Simulation summary

* InAl4As3P2 [Imm2, orthorhombic]: WC directionally averaged hole effective mass (harmonic mean) 0.271 m_0
* H [P63/mmc, hexagonal], under 4 GPa pressure: HSE06+D3 (remark: doubtful: two programs disagree under rVV10) atomic volume 7 Å^3/atom
* MgPt2Al [P4/mmm]: BEEF-vdW DOS within ~0.2 eV of EF 0.364 states/eV per atom
* NaLiAgBi [F-43m]: DFT-LDA formation enthalpy -0.3 eV atom⁻¹
* In2GaN3 [Imm2, orthorhombic]: r2SCAN meta-GGA D_calc 6.714 g/cm3, ⟨dNN⟩ 2.021 Å, a 3.399 Å, lattice parameter b 10.25 Å, unit-cell parameter c 4.846 Å, ⟨dNN⟩ (N site, 4-fold coordination) 2.094 Å
* ordered In0.5Al0.5N [R3m, rhombohedral]: HSE06 hybrid DFT calculated E_gap 1.7 eV; vs lab value: In0.5Al0.5N (alloy, wurtzite, P63mc): optical gap = 2.56 eV (film, sputtered on sapphire, degenerate n-type 10^20-10^21 cm-3, Burstein-Moss shifted)
* YZn3Co2 [Cmmm]: WC net magnetization 0.3 Bohr magnetons per atom
* C2F6S [P21/m, monoclinic], under 4 GPa pressure: PET-MAD-S 1.6+D3(BJ) (machine-learned potential) atomic volume 11 Å^3/atom
* Pb2Sn2S3Te [Amm2]: vdW-DF3-opt2 formation enthalpy -0.5 eV atom⁻¹
* infinite-layer SrCuO2, +2.25% shear, axes [110] and [001]: HSE06 hybrid DFT calculated E_gap 0.0 eV; vs lab value: unstrained SrCuO2 (phase not stated): optical gap = 1.8 eV
* SrAg2Se2 [I4/mmm]: BLYP (remark: without LO-TO splitting) highest optical phonon frequency at Γ 153 cm^-1
* SiN2 [Pa-3]: r2SCAN meta-GGA atomic volume 7 Å^3/atom